First-principles data

Formula, Case, Theory, Remark, Quadrupole coupling C_Q of ⁶⁷Zn [MHz], Field-gradient asymmetry η
melt-quenched amorphous InGaZnO4 (quench rate 270 K/ps), "Zn atom (bonded to 4 O at 1.90 to 2.01 Å) (the lower in coupling of 2 such), defect-free, quenched sample 5", r2SCAN, such values missed their lab check; a learned potential made the glass, -17.7, 0.49